rutile SnO<sub>2</sub> (P4<sub>2</sub>/mnm), Rh<sub>Sn</sub>, charge +1, spin 1, about D2h symmetry, nucleus: Sn with 6 O at 2.05 to 2.14 Å, 3.72 Å from the atom with the most spin, mean of 4 alike | r2SCAN on HSE06 geometries | site spin magnetisation (Voronoi-cell integration): 0.000 electrons
zinc-blende GaP (F-43m), diffusion of interstitial Sb, path: the lowest for long-range travel, charge -1 | r²SCAN (remark: a rival form or path lies close; not checked against measurements) | pressure derivative of the migration barrier, dE_m/dP: -2.5 Å^3 | rate of change of the diffusion barrier with equibiaxial tensile strain in the (001) plane, lowest value over orientations: -44 meV/% | rate of change of the diffusion barrier with equibiaxial tensile strain in the (001) plane, highest value over orientations: 134 meV/% | min. dE_m/dε over orientations (uniaxial stress ∥ [110], tensile ε > 0): -21 meV/% | maximum strain derivative of the migration barrier over orientations, uniaxial stress along [110] (tensile strain positive): 146 meV/%